First-principles data

When substitutional Fe on the Al site (FeAl) in B2 NiAl [Pm$\bar{3}$m, no. 221] is calculated with r2SCAN meta-GGA (remark: not checked against measurements), the principal value of the isotropic elastic dipole tensor, P (positive = expansive) is -0.6 eV. We ran r2SCAN meta-GGA on an interstitial Cu atom (Cu$_{i}$) in diamond cubic Si (lowest-energy configuration for each charge state) and found that its triply degenerate eigenvalue of the elastic dipole tensor (q = +1, E$_F$ = E$_v$, > 0 for dilatation of the crystal) is 3.3 eV. When an interstitial Ni atom (Ni$_{i}$) in 4H-SiC (lowest-energy configuration for each charge state) is calculated with HSE06 hybrid DFT (remark: not checked against measurements), the elastic dipole P at charge 0, with P$_{ij}$ = P δ$_{ij}$ (positive for expansion of the host) is 12.0 eV.